Computed values

Calculations on substitutional tellurium on the phosphorus site ($\mathrm{Te_{P}}$) in AlP [Imm2, #44] (doped at 1 in 16, biaxially strained by +0.8% in the (110) plane) with DFT-PBE yield a calculated widest gap near the Fermi level of 1.266 eV and a calculated gap between filled and empty levels of 0.000 eV. As measured, undoped AlP (cubic, F-43m) has a band gap of 2.42 eV.
Calculations on a slab model of the (111) surface of LuGa$_{3}$ (around 10 angstroms thick, outermost gallium swapped out for indium) with DFT-PBE (remark: doubtful) yield a density of states within about 0.2 eV of the Fermi level of 0.472 states/eV per atom.
Calculations on BaSrTi2O6 [I4mm] with DFT-PBE yield an electron effective mass of 0.63 m_e.
With DFT-PBEsol, we obtain for a neutral P vacancy (site 2 of 3) in In4AlP3Sb2 [Cm] (30-atom cell, from the pure elements) a formation energy of 2.36 eV.
With DFT-PBE, we obtain for the (100) face of CSi$_{3}$ [Fmm2, #42] (8.5-Å-thick slab) a mean distance to the nearest neighbour of 1.886 Å, a distance between the film's outermost nuclei of 7.089 Å and a shortest distance between two atoms of 1.804 Å.
Calculations on Hg$_{3}$BiSbS$_{2}$Cl$_{8}$ [Cm, #8] with r2SCAN+D3(BJ) yield a mean distance from Bi to its 7 nearest neighbours of 2.821 Å and a mean distance from Sb to its 7 nearest neighbours of 2.815 Å.
Calculations on a neutral tin interstitial ($\mathrm{Sn_{i}}$) in SrSnP [P4/nmm, #129] (24 atoms per supercell) with DFT-r2SCAN yield a density of states within about 0.4 eV of the Fermi level of 0.198 states/eV per atom.
Calculations on the (11-20) face of Al$_{3}$P$_{2}$As [P3m1, #156] (7.9-Å-thick slab) with DFT-PBE yield an electron affinity of 4.30 eV.